DFT results

According to DFT-HSE06, Ge1 Hf1 O4 in I4_1/a has a calculated smallest direct band-gap energy Eg,dir of 6.40 eV, a calculated Eg (with SOC) of 6.22 eV, a calculated density of 8.46 g/cm³ and an energy above the convex hull of competing phases of -17 meV/atom.
At the DFT-HSE06 level, O7 Sn2 Zn3 in Cmc2_1 shows a calculated smallest direct band-gap energy Eg,dir of 3.02 eV, a calculated Eg (with SOC) of 3.02 eV, a calculated density of 6.81 g/cm³ and an energy above the convex hull of competing phases of 67 meV/atom.